DFT results

compound & symmetry & case & theory & remark & result & experimental value \\
\hline
WVS4 & P-6m2 & - & vdW-DF-C09 & doubtful: it includes the strain energy of another functional's geometry & formation energy -1.11 eV per atom & - \\
(11$\bar{2}$0) hexagonal CdS surface & - & 8.3 Å slab & DFT (PBEsol) & - & ionization potential 6.12 eV & CdS (P63mc): ionisation energy 7.21 eV \\